Computed values

Crystal, Symmetry, Functional, Shear modulus [GPa], Young's modulus [GPa]
Cs2In2(Te4O10)(TeO3)2, P-1, r²SCAN, 18, 47
Pt3Ag2, R-3m, r²SCAN+rVV10, 64, 173
TiMo4, I4/m, r²SCAN, 94, 248
NiSn, P6_3/mmc, r²SCAN, 55, 143
Zn2TeSe, P-4m2, r²SCAN+rVV10, 27, 70
Mg4HgS5, R3m, r²SCAN, 19, 52
InAlBi2, I-42d, r²SCAN, 21, 54
BaSn3O4, P-62c, r²SCAN+rVV10, 25, 64
NiAs-type MnSb, -, r²SCAN, 34, 84
BaPtSi, P2_13, r²SCAN, 31, 83
CrTi2Se4, C2/m, r²SCAN, 41, 102
Ta4SeS, P4mm, r²SCAN+rVV10, 60, 148